Formula; Case; Method; Remark; Result
subsurface boron occupying an interstitial position in Ta(110); 1.6 boron atoms per nm², in the most stable of the sites lying 2.15 to 4.3 Å under the surface; rev-vdW-DF2; -; "largest displacement of a host atom 0.56 Å; strain energy of the host lattice 1.35 eV"
interstitial C in the subsurface of Al/Rh-terminated RhAl(110); 1.3 carbon atoms per nm², in the most stable of the sites lying 2.15 to 4.3 Å under the surface; rev-vdW-DF2; -; "largest displacement of a host atom 0.53 Å; strain energy of the host lattice 1.27 eV"
activated complex for fluorine diffusion into the (110) face of NiAl terminated by aluminum and nickel; F areal density 1.4 × 10¹⁴ cm⁻², lowest-energy subsurface site no deeper than 2.15 Å ↔ lowest-energy site at 2.15–4.3 Å depth; rev-vdW-DF2; -; "largest displacement of a host atom 0.51 Å; strain energy of the host lattice 1.72 eV"
H at a subsurface interstitial site of Si-terminated CoSi2(111); hydrogen overlayer of 10.1 atoms/nm² (5 per cell), most loosely bound atom at its most stable interstitial site within a depth of 2.58 Å, others left adsorbed; rev-vdW-DF2; -; "largest displacement of a host atom (in the cell, from all its H atoms together) 0.24 Å; strain energy of the host lattice (in the cell, from all its H atoms together) 0.84 eV"
the transition state for diffusion of H into the stepped Mo(321) surface; 1.8 H atoms/nm², between its most stable site up to 2.15 Å deep and that 2.15 to 4.3 Å deep; rev-vdW-DF2; -; "largest displacement of a host atom 0.19 Å; strain energy of the host lattice 0.30 eV"
subsurface interstitial O under the Si-terminated C54-TiSi2(111) surface; axes a < b < c, the most weakly bound atom of an adsorbed layer of 4.4 O atoms/nm² (3 per cell), with the others left on the surface, most stable site 2.15 to 4.3 Å deep; rev-vdW-DF2; the clean surface is partly reconstructed; "largest displacement of a host atom (in the cell, from all its O atoms together) 1.01 Å; strain energy of the host lattice (in the cell, from all its O atoms together) 2.17 eV"
atomic N on the Al-terminated θ-CuAl2(001) surface; 1.4 N atoms/nm², most stable site; rev-vdW-DF2; -; "largest displacement of a host atom 0.67 Å; strain energy of the host lattice 0.25 eV"
subsurface nitrogen occupying an interstitial position in Rh(100); 1.7 nitrogen atoms per nm², in the most stable of the sites lying 2.15 to 4.3 Å under the surface; rev-vdW-DF2; -; "largest displacement of a host atom 0.17 Å; strain energy of the host lattice 0.64 eV"